{"compound": "(11-20) AlSnS2 surface", "space_group": "R-3m", "system": "film thickness 3.5 Å", "method": "r2SCAN meta-GGA", "density of states within about 0.2 eV of the Fermi level [states/eV per atom]": 0.168}